compound  space group  case  method  remark  result
Mn2CoZn  -  (110) film, about 8 Å thick, with Hg for the outermost Zn  PBEsol  doubtful  density of states within about 0.2 eV of the Fermi level 1.052 states/eV per atom; spin polarisation near the Fermi level -18.93 %; largest spin moment on one atom 3.343 μB
BaCaAu2As2  P-3m1  (11-20) surface, 6.7 Å film  HSEsol+SOC  -  theoretical smallest direct gap 0.191 eV